First-principles data

* ZnTiO3 (Cmc21), (010) surface, 20.5 Å film: mTASK calculated band gap 3.3 eV; vs measured: bulk ZnTiO3 (R-3): band gap = 3.06 eV
* Ca4MgTe4S (Immm): hybrid DFT (HSE06) calculated band gap 2.5 eV
* Li2TeS3 (P2_1/c), (001) surface plane, 11.5-Å-thick slab: DFT (PBEsol) mean distance to the nearest neighbour 2.422 Å, distance between the film's outermost nuclei 9.771 Å, shortest distance between two atoms 2.332 Å
* MgZrCo (Cmcm): MACE-MPA-0 (machine-learned potential) (remark: doubtful: it relaxed to a cell whose proportions differ from the given one's by over 8%) shear modulus (Hill average) 29.18 GPa, Young's modulus (Hill average) 76.23 GPa, Poisson's ratio (Hill average) 0.306, longitudinal speed of sound in a polycrystal 4.509 km/s, transverse speed of sound in a polycrystal 2.383 km/s, elastic Debye temperature 298.3 K